First-principles data

Cs3F9K2Pu (space group #164); r²SCAN+U; minimum plutonium–fluorine bond distance d_min: 2.16 angstrom; minimum potassium–fluorine bond distance d_min: 2.52 angstrom; minimum cesium–fluorine bond distance d_min: 2.86 angstrom
In4LaRh2Sr (space group #38); DFT-r2SCAN; imaginary part of the dielectric constant due to interband transitions at 3 eV: 13; imaginary part of the dielectric constant due to interband transitions at 5 eV: 6.8
C6H6NBr (space group #11); r²SCAN+rVV10; enthalpy of formation: 0.0 eV/atom
K2Pt(IO3)6 (space group R-3); DFT-r2SCAN; mean K Bader volume: 19.5 Å^3; mean Pt Bader volume: 12.4 Å^3; mean I Bader volume: 16.2 Å^3; mean O Bader volume: 14.8 Å^3
CaCu6As2 (space group P4/mmm); DFT-r2SCAN; volume-normalized absorption cross section of a small nanosphere in water (400–700 nm): 22 μm²/μm³; volume-normalized absorption cross section of a small nanosphere in water (700–1350 nm): 8.1 μm²/μm³
NbV6Mo5 (space group Cmmm); DFT-r2SCAN; mean atomic volume: 14 Å³/atom
C4H6CdClN2O4P (space group P-1); r²SCAN+rVV10 shifted to the HSE06 gap; direct optical absorption onset E_onset at 1 μm⁻¹: 4.26 eV; theoretical absorption onset relative to the band gap: 0.04 eV; direct optical absorption onset E_onset at 10 μm⁻¹: 4.42 eV; coefficient of direct absorption for 589 nm light: 0.00 per μm; photovoltaic efficiency limit of a 0.5 μm film from direct optical transitions: 0.0 %
Cu2Fe3V(PO4)6 (space group P1); r²SCAN+U; me*: 17.00 mₑ